gaseous nitrosyl fluoride (FNO), O atom (bonded to N), in the isolated-molecule limit
functional: HSE06 ΔSCF on r²SCAN+rVV10 geometries
O 1s CEBE (vs. vacuum, calibrated to one measured line): 543.88 eV
EB(O 1s) − EB(O 1s of O bonded to 2 H in gas-phase H2O): 3.98 eV

bare Mo(110), reaction Mo(CO)6 → Mo(CO)5* + CO* at a full inhibitor layer of trimethoxy(phenyl)silane (bound by SiPh(OMe)3 → SiC9H13O3* + ½ H2; 1.3 per nm²), 1.54 nm² cell
functional: optB88-vdW//r²SCAN+rVV10
remark: not checked against measurements; from a constrained structure, not a true saddle
energy of the transition state with respect to the separated reactants: -2.87 eV
increase in TS energy caused by the inhibitor, relative to the uninhibited surface, each at its best site: 1.45 eV

zinc-blende ZnS in F-43m, no. 216, point defect O_i, ground-state configuration along the migration path
functional: DFT-HSE06
remark: not checked against measurements
minimum principal component of the elastic dipole tensor for q = 0 (positive = expansive): 2.9 eV
intermediate eigenvalue of the elastic dipole tensor in charge state 0 (positive for lattice expansion): 3.1 eV
elastic dipole tensor, max. principal value (q = 0, > 0 for expansion): 10.9 eV

cassiterite (SnO2), Co_i diffusion, path: the lowest for long-range travel along one line, charge +2
functional: DFT-PBEsol
remark: the supercell may bias an open shell's anisotropy; not checked against measurements
lowest principal value of the migration dipole tensor, P_saddle − ⟨P_ground⟩ with the ground state averaged over its orientations (positive when it dilates the lattice): 1.5 eV
middle principal value of the elastic dipole difference between the transition state and the orientational average of the ground state, positive for expansion: 1.5 eV
ΔP_max, largest principal elastic dipole of the transition state after subtracting the orientation-averaged ground-state dipole (positive for dilatation of the crystal): 2.3 eV

wurtzite ZnO in P63mc, N on O's site next to N on O's site, charge -1, spin 1/2, about Cs symmetry, nucleus: Zn with 1 N at 1.93 Å and 3 O at 2.00 to 2.02 Å, 1.93 Å from the atom with the most spin
functional: DD-PBE0 on HSE06 geometries
zinc-67 nuclear quadrupole coupling constant (NQCC): -19.4 MHz
spin density integrated over the atom's Voronoi cell: 0.001 electrons

amorphous indium gallium zinc oxide with an atomic ratio of In:Ga:Zn = 2:1:2, O atom (of those within 4 Å) whose 1s level changes most at an O vacancy (charge 0)
functional: LAK on r²SCAN geometries
remark: such values missed their lab check; a learned potential made the glass; some sites may ionize in a larger cell
absolute value of C_Q(¹⁷O), averaged over 16 sites: 3.20 MHz
¹⁷O NMR quadrupolar coupling magnitude abs(C_Q), lowest of 16 sites: 0.63 MHz
highest absolute value of C_Q(¹⁷O) across 16 sites: 4.85 MHz
site-to-site variation in the absolute ¹⁷O quadrupole coupling constant C_Q (1σ, 16 sites): 1.25 MHz
mean abs(C_Q) of ¹⁷O bonded to 2 Ga and 1 Zn (4 sites): 4.11 MHz
mean abs(C_Q) of ¹⁷O bonded to 2 In and 2 Zn (4 sites): 2.79 MHz

fragmentation of an isolated Mo(NH2)2 molecule into Mo(NH2)⁻ and NH2 upon electron attachment
functional: CCSD(T)//ωB97X-D3(BJ)
remark: not checked against measurements
thermochemical threshold at 0 K: 3.00 eV

gaseous Nb(OMe), name: methoxoniobium
functional: binary-encounter-Bethe (BEB) theory on Hartree-Fock orbitals with an ωB97M-V threshold
remark: not checked against measurements; Hartree-Fock's electronic state may differ from DFT's
electron-impact TICS at 8 eV: 0.499 Å²
electron-impact TICS at 10 eV: 1.36 Å²
electron-impact TICS at 12 eV: 2.26 Å²
electron-impact TICS at 15 eV: 3.67 Å²
electron-impact TICS at 20 eV: 5.70 Å²
electron-impact TICS at 30 eV: 8.27 Å²